Formula & System & Theory & Remark & Result \\
\hline
GaN(0001), with NH2 on three in four of the top Ga atoms and NH3 on the rest & O atom (in CHO2, which has no bond to the surface; bonded to C; accepting 2 H bonds from N; one of 2 alike) of reacted HCOOH (split into CHO2 (with no bond to the surface) and H (on N)), coverage 0.95 per nm² & r2SCAN ΔSCF on r2SCAN+rVV10 geometries & its lab check passed, but had no case like this; the slab has an unscreened polarization field; the slab's own field lowers the top's lines by roughly 0.2 eV against the substrate's; other products may be lower & core-level O 1s binding energy (from the vacuum level of the adsorbate-free surface, calibrated to one measured line) 534.80 eV \\
8-formula-unit perovskite SrZrO₃ cell containing 1 In and 1 Nb in place of Zr atoms & most favorable arrangement found, cell and ions relaxed, space group P-1, referred to pseudo-cubic axes a ≤ b ≤ c & PBEsol on r2SCAN+rVV10 geometries & not checked against measurements & mean Born effective charge of O along a -2.76 e; mean Born effective charge of O along b -2.77 e; mean Born effective charge of O along c -2.78 e \\
Hf0.5Zr0.5O2/SiO2 on Si(001) & O atom (bonded to 2 Si at 1.60 to 1.62 Å with an angle of 131°; 5.0 Å from the defect's centre; 2.5 Å into the amorphous SiO2 from the SiO2/Hf0.5Zr0.5O2 interface nearest the channel's lower face) at an O vacancy (charge +2; 0.9 Å into the amorphous Hf0.5Zr0.5O2 from the SiO2/Hf0.5Zr0.5O2 interface nearest the channel's lower face) in a stack & PBEsol ΔSCF on HSE06 geometries & atoms' shifts narrowly missed their lab check; one small model of the interface; includes a wider rearrangement of the stack; atoms move off their sites & core-level O 1s binding-energy shift (relative to the mean line inside the amorphous SiO2 on the channel's upper face without the defect) -0.10 eV; initial-state part of the O 1s shift (relative to the mean line inside the amorphous SiO2 on the channel's upper face without the defect) -0.06 eV; final-state (screening) part of the O 1s shift (relative to the mean line inside the amorphous SiO2 on the channel's upper face without the defect) -0.04 eV \\
amorphous indium-zinc oxide (1:1 In:Zn) & O atom (bonded to 1 In and 3 Zn; 3.17 Å from the defect) at an O vacancy (charge +2; the missing O was bonded to 1 In and 2 Zn; nearest metals Zn at 2.0 Å, Zn at 2.1 Å, In at 2.2 Å, Zn at 3.4 Å and Zn at 3.6 Å) & r2SCAN meta-GGA & such values missed their lab check; a learned potential made the glass & quadrupole coupling C_Q of ¹⁷O -1.27 MHz; field-gradient asymmetry η 0.29 \\
[VF₂(OH)₂(H₂O)₂]⁻ in aqueous solution & distorted octahedron, S = 1 & B3LYP-D4/C-PCM with no outer waters & - & shortest bond length from V to F 1.940 Å; longest bond length from V to F 1.953 Å; shortest bond length from V to hydroxide 1.906 Å; longest bond length from V to hydroxide 1.922 Å; shortest bond length from V to water 2.197 Å; longest bond length from V to water 2.285 Å \\
reaction Ti(N(CH3)2)3Cp(g) + 2 SiH3CH3(g) → TiSi2(s) + CpH(g) + HN(CH3)2(g) + 2 CH3NCH2(g) + 2 H2(g) + 2 CH4(g) & - & CCSD(T) with measured sublimation enthalpies and rev-vdW-DF2's formation energy of the solid & - & reaction enthalpy at 298 K 1.91 eV \\
gas-phase ligand exchange Ti(CH3)2Cp2 + AlCl3 → Ti(CH3)2CpCl + AlCpCl2 & - & PW6B95-D3(BJ)//ωB97X-D3(BJ) & not checked against measurements; a lower saddle may exist & transition-state enthalpy at 298 K (relative to the separated reactants, singlet path, step 1 of 2) 25.5 kJ/mol \\
a-SiO₂ with 1.4 free OH/nm² & one impact of a neutral 35 eV Ar atom, normally incident, aimed 0.34 Å from O at depth 0.6 Å and 1.46 Å from Si at depth 1.2 Å, substrate temperature 0 K, depths relative to the highest substrate atom, negative above it & r2SCAN molecular dynamics & one trajectory, not a mean; a learned potential made the glass & depth of the projectile (at 1 fs) -2.67 Å; depth of the projectile (at 6 fs) -2.02 Å; depth of the projectile (at 11 fs) -1.38 Å; depth of the projectile (at 16.5 fs) -0.74 Å; depth of the projectile (at 17.8 fs) -0.61 Å; depth of the projectile (at 25.4 fs) -0.08 Å \\
bare hexagonal La2O3(0001) & surface O atom (bonded to O and 4 La; 2.2 Å below the adsorbate-free surface's top heavy atom) beside reacted ClF3 (split into ClF (on La) and 2 × F (on La)), coverage 0.83 per nm² & HSE06 ΔSCF on r2SCAN+rVV10 geometries & its lab check passed, but had no case like this; other products may be lower; a little less sure, as it converged slowly & core-level O 1s binding energy (from the vacuum level of the adsorbate-free surface, calibrated to one measured line) 536.24 eV \\
amorphous In-Zn oxide (In:Zn = 1:2) & O atom (bonded to 1 In and 3 Zn; to 2 In and 2 Zn without the defect; 2.58 Å from the defect) at an O vacancy (charge +2; the missing O was bonded to 2 In and 2 Zn; nearest metals Zn at 2.3 Å, Zn at 2.3 Å, In at 2.7 Å, In at 3.0 Å and Zn at 3.0 Å) & r2SCAN meta-GGA & such values missed their lab check; a learned potential made the glass & quadrupole coupling C_Q of ¹⁷O 1.85 MHz; field-gradient asymmetry η 0.76 \\
amorphous multicomponent oxide with In, Ga and Zn cations in a mole ratio of 4:2:3 & O atom (bonded to 2 In and 1 Zn; 3.86 Å from the defect) at an O vacancy (charge 0; the missing O was bonded to 1 In, 1 Ga and 2 Zn; nearest metals Ga at 1.5 Å, Zn at 1.7 Å, Zn at 2.1 Å, In at 2.4 Å and Zn at 3.4 Å) & r2SCAN meta-GGA & such values missed their lab check; a learned potential made the glass & quadrupole coupling C_Q of ¹⁷O 5.85 MHz; field-gradient asymmetry η 0.48 \\
Ti₇₂B₁₈N₁₀ in the amorphous state & prepared by the melt-quenching technique & r2SCAN on PBEsol geometries & a learned potential made the glass & rough share of the projected density of states at the Fermi level (on Ti) 97 %; rough share of the projected density of states at the Fermi level (on B) 2 %; rough share of the projected density of states at the Fermi level (on N) 1 % \\
HfO2 on Si(001) & O atom (bonded to 2 Hf at 1.94 to 1.97 Å with an angle of 136°; 2.4 Å from the defect's centre; 7.0 Å into the amorphous HfO2 from the interface) at an O vacancy (charge 0; 5.3 Å into the amorphous HfO2 from the interface) in a stack & HSE06 ΔSCF & atoms' shifts narrowly missed their lab check; one small model of the interface & core-level O 1s binding-energy shift (relative to the same atom without the defect) -0.23 eV \\
oxygen vacancy (V_O) in the vicinity of the SiO₂/Si(001) interface & 5.9 Å into the amorphous SiO2 from interface 1, total charge 0, reaction: Si-Si + HCl → Si-Cl + H-Si & r2SCAN meta-GGA & one path at one site in one model; may include a change elsewhere in the stack; only H's modes are counted; not checked against measurements & zero-point correction to the forward barrier (with hydrogen) -0.057 eV; zero-point correction to the forward barrier (with deuterium) -0.040 eV; zero-point correction to the reverse barrier (with hydrogen) -0.099 eV; zero-point correction to the reverse barrier (with deuterium) -0.070 eV; zero-point correction to the reaction energy (with hydrogen) 0.042 eV; zero-point correction to the reaction energy (with deuterium) 0.030 eV \\
the gas-phase protolysis GeCl2(OH)2 + H2O → GeCl(OH)3 + HCl & - & ωB97M-V//ωB97X-D3(BJ) & this method missed its lab check on activation energies; part of the path wasn't followed, so the barrier may be higher & activation enthalpy at 298 K (from separated reactants, singlet path) 44.8 kJ/mol \\
surface reaction SiH₃CH₃(a) → CH₃(a) + SiH₃(a) on Si-terminated Mo₃Si(110) with Cl preadsorbed at 8.9 atoms nm⁻² & supercell area of 1.35 nm² & rev-vdW-DF2 & not checked against measurements; the layer rearranges into a higher form than its reference, and a lower one may exist & reaction energy (each species adsorbed separately) 1.59 eV \\